{"formula": "(010)-oriented Sc4InN5 surface", "sg": "Immm, orthorhombic", "case": "6.8 Å slab", "xc": "PBEsol", "surface formation energy [J/m2]": 1.22}
{"formula": "(100)-oriented MgCuP surface", "sg": "Pnma, orthorhombic", "case": "12.9 Å slab", "xc": "LDA", "remark": "doubtful: it includes the strain energy of another functional's geometry", "surface formation energy [J/m2]": 1.29}
{"formula": "(11-20)-oriented TaNbC2 surface", "sg": "P-6m2, hexagonal", "case": "3.7 Å slab", "xc": "PET-OMat-S (machine-learned potential)", "surface formation energy [J/m2]": 1.89}
{"formula": "Mo2CoS4", "sg": "C2/m", "case": "(001) surface, 10.8 Å film", "xc": "PET-OMat-S (machine-learned potential)", "surface formation energy [J/m2]": 1.62}
{"formula": "(11-20)-oriented ZnHg2S2Se surface", "sg": "P3m1, trigonal", "case": "8.3 Å slab", "xc": "LDA", "remark": "doubtful: it includes the strain energy of another functional's geometry", "surface formation energy [J/m2]": 0.38}
{"formula": "(001)-oriented Au4Ag surface", "sg": "Immm, orthorhombic", "case": "22.1 Å slab", "xc": "PBEsol", "remark": "doubtful: it includes the strain energy of another functional's geometry", "surface formation energy [J/m2]": 1.18}
{"formula": "(001)-oriented SnGeO4 surface", "sg": "P-421m, tetragonal", "case": "12.2 Å slab", "xc": "r2SCAN", "remark": "doubtful: it includes the strain energy of another functional's geometry", "surface formation energy [J/m2]": 2.60}
{"formula": "MgCdSSe", "sg": "P3m1", "case": "(11-20) surface, 16.7 Å film", "xc": "r2SCAN", "surface formation energy [J/m2]": 0.46}
{"formula": "(010)-oriented cadmium antimonide surface", "sg": "Pbca, orthorhombic", "case": "8.3 Å slab", "xc": "PBEsol", "surface formation energy [J/m2]": 0.39}
{"formula": "TiVO4", "sg": "Cmmm", "case": "(100) surface, 6.4 Å film", "xc": "PBEsol", "remark": "doubtful: it includes the strain energy of another functional's geometry", "surface formation energy [J/m2]": 0.42}
{"formula": "(11-20)-oriented Ge2Si3C3Sn2 surface", "sg": "R3m, rhombohedral", "case": "5.4 Å slab", "xc": "r2SCAN", "remark": "doubtful: it includes the strain energy of another functional's geometry", "surface formation energy [J/m2]": 1.06}
{"formula": "(110)-oriented ZrNbCN surface", "sg": "P4/mmm, tetragonal", "case": "6.9 Å slab", "xc": "PBE", "surface formation energy [J/m2]": 1.30}
{"formula": "(001)-oriented Mn2Fe3 surface", "sg": "Fmmm, orthorhombic", "case": "9.9 Å slab", "xc": "RPBE", "remark": "doubtful: it includes the strain energy of another functional's geometry", "surface formation energy [J/m2]": 2.61}
{"formula": "(001)-oriented orthorhombic platinum monogermanide surface", "case": "9.2 Å slab", "xc": "SevenNet-l3i5 (machine-learned potential)", "surface formation energy [J/m2]": 0.88}
{"formula": "(110)-oriented rubidium bromide surface", "sg": "Pm-3m, cubic", "case": "22.4 Å slab", "xc": "RPBE", "remark": "doubtful: it includes the strain energy of another functional's geometry", "surface formation energy [J/m2]": 0.02}
{"formula": "layered hexagonal AlN", "sg": "P63/mmc", "case": "(11-20) surface, 6.6 Å film", "xc": "PET-MAD-S 1.6 (machine-learned potential)", "surface formation energy [J/m2]": 2.26}
{"formula": "(110)-oriented zinc-blende cadmium sulfide surface", "case": "8.3 Å slab", "xc": "PBEsol", "surface formation energy [J/m2]": 0.42}
{"formula": "(010)-oriented NbVO5 surface", "sg": "Cm, monoclinic", "case": "9.3 Å slab", "xc": "LAK", "remark": "doubtful: it includes the strain energy of another functional's geometry", "surface formation energy [J/m2]": 0.75}
{"formula": "layered LiMoO2", "sg": "R-3m", "case": "(11-20) surface, 6.9 Å film", "xc": "PBEsol", "surface formation energy [J/m2]": 1.87}
{"formula": "(001)-oriented beta-MoNi4 surface", "case": "5.3 Å slab", "xc": "PBE", "remark": "doubtful: it includes the strain energy of another functional's geometry", "surface formation energy [J/m2]": 2.55}
{"formula": "Fe2Ni", "sg": "P-3m1", "case": "(10-10) surface, 10.1 Å film", "xc": "MEAM (force field)", "surface formation energy [J/m2]": 2.35}
{"formula": "(010)-oriented TiSiN2O surface", "sg": "Cc, monoclinic", "case": "5.8 Å slab", "xc": "TPSS", "remark": "doubtful: it includes the strain energy of another functional's geometry", "surface formation energy [J/m2]": 1.53}
{"formula": "(0001)-oriented WRu3 surface", "sg": "P63/mmc, hexagonal", "case": "8.6 Å slab", "xc": "PBEsol", "surface formation energy [J/m2]": 2.82}
{"formula": "(11-20)-oriented Ge2TeSe surface", "sg": "R3m, rhombohedral", "case": "6.1 Å slab", "xc": "PET-OMat-S (machine-learned potential)", "surface formation energy [J/m2]": 0.34}
{"formula": "(001)-oriented PdAu surface", "sg": "P2/m, monoclinic", "case": "11.5 Å slab", "xc": "PBEsol", "surface formation energy [J/m2]": 1.37}
{"formula": "(001)-oriented rock-salt yttrium bismuthide surface", "sg": "Fm-3m, cubic", "case": "15.8 Å slab", "xc": "PBE", "surface formation energy [J/m2]": 0.47}
{"formula": "(110)-oriented AuInSn surface", "sg": "I4mm, tetragonal", "case": "11.6 Å slab", "xc": "PET-MAD-S 1.6 (machine-learned potential)", "surface formation energy [J/m2]": 0.33}
{"formula": "(100)-oriented indium oxide surface", "sg": "C2/m, monoclinic", "case": "12.9 Å slab", "xc": "MACE-MPA-0 (machine-learned potential)", "surface formation energy [J/m2]": 0.51}
{"formula": "IrTe2", "sg": "C2/m", "case": "(110) surface, 9.3 Å film", "xc": "PBEsol", "remark": "doubtful: it includes the strain energy of another functional's geometry", "surface formation energy [J/m2]": 1.12}
{"formula": "(001)-oriented rock-salt lithium chloride surface", "sg": "Fm-3m, cubic", "case": "7.6 Å slab", "xc": "revTPSS", "remark": "doubtful: it includes the strain energy of another functional's geometry", "surface formation energy [J/m2]": 0.14}
{"formula": "InGaSb2", "sg": "Pmn21", "case": "(100) surface, 8.9 Å film", "xc": "PBEsol", "surface formation energy [J/m2]": 0.40}
{"formula": "(11-20)-oriented Zn2SSe surface", "sg": "R3m, rhombohedral", "case": "5.9 Å slab", "xc": "rev-vdW-DF2", "remark": "doubtful: it includes the strain energy of another functional's geometry", "surface formation energy [J/m2]": 0.55}